Calculated properties

Calculations on AsBiFe2O6 (space group No. 36) with DFT (r2SCAN) yield a largest spin moment on one atom of 3.620 μB.
Calculations on CdCrO2 (space group No. 11) with DFT-PBE yield a density of states within about 0.2 eV of the Fermi level of 0.348 states/eV per atom, a spin polarisation near the Fermi level of 64.60 % and a largest spin moment on one atom of 3.325 μB.
With DFT-PBE, we obtain for ScYGaN3 (space group C2/c) (remark: doubtful) a mean electron effective mass of 0.17 m_e.
In the lab, O2Sn (cassiterite, P42/mnm) shows a density of 7.02 g/cm³ (specific gravity). With DFT (r2SCAN), we obtain for O2Sn (space group No. 70) a lattice constant a of 5.665 Å, a lattice constant b of 11.30 Å, a lattice constant c of 17.22 Å, a density of 3.631 g/cm³, a mean distance to the nearest neighbour of 1.925 Å and a shortest distance from Sn to another atom of 1.916 Å.
With HSE06@PBE, we obtain for O4Sn3Zn (space group No. 25) (-0.75% biaxial strain in the (001) plane) a calculated band gap of 0.86 eV.
With DFT-PBE, we obtain for ordered Ta0.5Nb0.5N (space group No. 164) (+1.2% biaxial strain in the (0001) plane) a density of states within about 0.2 eV of the Fermi level of 0.222 states/eV per atom, an energy relative to the unstrained cell of 6.850 meV/atom and a mean in-plane stress, positive in tension of 8.371 GPa.
In experiments on Si0.5Ge0.5 (alloy, amorphous), the optical gap is 1.45 eV (film, hydrogenated a-Si,Ge:H, about 50 at.% Ge, glow discharge, Tauc plot). Calculations on ordered Si0.5Ge0.5 (space group No. 6) (-1% biaxial strain in the (001) plane) with HSE06@PBE yield a calculated band gap of 0.88 eV.
Calculations on O6Si2SnZn (space group No. 15) (+1.5% biaxial strain in the (100) plane) with DFT-PBEsol yield an energy relative to the unstrained cell of 1.794 meV/atom and a mean in-plane stress, positive in tension of 1.584 GPa.
With DFT-PBE, we obtain for AsLi2O6Ta (space group No. 148) (on the lattice of Li2TaNbO6) a mean distance to the nearest neighbour of 1.959 Å and a mean distance from the As site to its 6 nearest neighbours of 1.899 Å.
With PET-OMAD-S+D3(BJ) (machine-learned potential), we obtain for ordered CdS0.6Se0.4 (space group No. 160) (+1% biaxial strain in the (0001) plane) an energy relative to the unstrained cell of 1.386 meV/atom and a mean in-plane stress, positive in tension of 0.887 GPa.
Calculations on AsBiSe2Te (space group No. 160) with PET-MAD-S 1.6+D3(BJ) (machine-learned potential) yield a volume of 27.5 Å³/atom.
Calculations on tetragonal PtS (+1.8% shear strain between [110] and [001]) with PET-OMAD-S (machine-learned potential) yield a lowest optical phonon at the zone centre (negative if imaginary) of 103.8 cm⁻¹.
Calculations on MnO4Se (space group No. 40) with rev-vdW-DF2 yield a net magnetic moment of 0.50 μB/atom.
Calculations on Mn3SiW2 (space group No. 194) with DFT-PBEsol yield a lattice constant a of 4.734 Å, a lattice constant c of 7.648 Å, a density of 12.54 g/cm³, a mean distance to the nearest neighbour of 2.456 Å, a shortest distance from Si to its first shell of neighbours of 2.375 Å and a longest distance from Si to its first shell of neighbours of 2.375 Å.
With SevenNet-0 (machine-learned potential), we obtain for ordered Zn0.5Hg0.5Se0.5Te0.5 (space group No. 25) a lowest optical phonon at the zone centre (negative if imaginary) of 34.30 cm⁻¹.
With EAM (force field), we obtain for ordered W0.25Mo0.75 (space group No. 65) (-4.5% uniaxial strain along [010]) an energy relative to the unstrained cell of 34.18 meV/atom and a uniaxial stress, positive in tension of -15.15 GPa.